Calculated properties

Q: What does r2SCAN+SOC give for In5NP2As2 (#160) (under biaxial strain of -0.8% in the (0001) plane)?
A: The theoretical Eg is 0.00 eV.

Q: What does GGA-PBEsol give for kesterite ZnAg2GeSe4 (remark: doubtful: the gap is so narrow that the bands may be crossed or inverted)?
A: The theoretical Eg is 0.10 eV.

Q: What does HSEsol give for CuAu2 (#129)?
A: The theoretical Eg is 0.00 eV.

Task: estimate the r²SCAN result for L12 Zn3Mn (#221) (remark: not the ground state).
Answer: theoretical Eg 0.00 eV

Q: What does evGW@r2SCAN give for BiAgSF2 (#63)?
A: The theoretical Eg is 4.18 eV.

Task: estimate the HSE result for In2LaCs3S6 (#8).
Answer: theoretical Eg 2.89 eV

Q: What does r2SCAN+SOC give for Cu9Au2Pt (#164)?
A: The theoretical Eg is 0.00 eV.

Q: What does DD-RSH-CAM+SOC give for HgCdSr4As4 (#8) (under biaxial strain of +1% in the (001) plane)?
A: The theoretical Eg is 0.86 eV.

Q: What does GGA-PBEsol give for NiPtRhW (#119)?
A: The theoretical Eg is 0.00 eV.

Task: estimate the OFR2 result for Si5CGe4 (#160) (ε = -3% along [0001], all other strain components zero).
Answer: theoretical Eg 0.00 eV

Q: What does rVV10 give for TiSeTe (#12)?
A: The theoretical Eg is 0.00 eV.

Task: estimate the HSE result for GaPt2Zr2Sb (#122) (+2.4% [110] uniaxial strain).
Answer: theoretical Eg 1.28 eV

Task: estimate the B3LYP+SOC result for beta-silver cadmium iodide (#121).
Answer: theoretical Eg 2.86 eV

Q: What does LDA give for Pt2CdSi2 (#12)?
A: The theoretical Eg is 0.00 eV.

Task: estimate the HSE result for CdAsP (#24).
Answer: theoretical Eg 1.16 eV

Q: What does HSE give for indium(III) arsenate (InAsO4) (#20)?
A: The theoretical Eg is 4.26 eV.